We ran HISS on a regular As-As bond with added H and OH near the interface of Al2O3 on As-terminated In0.5Ga0.5As(001) (1.2 Å inside the In0.5Ga0.5As from interface 1, where its top As-terminated (001) surface meets Al2O3) (remark: one site in one model; shallow levels aren't counted; a lower structure may be missing; includes a wider rearrangement of the stack) and found that its charge state stable throughout the band gap of In0.5Ga0.5As is 0.00 e.